Simulation summary

r2SCAN meta-GGA run on Ti4Mo3 (Cm), at 5 GPa finished: largest Mo–ligand distance in the first coordination shell = 3.312 Å, ΔV/V = -2.928 %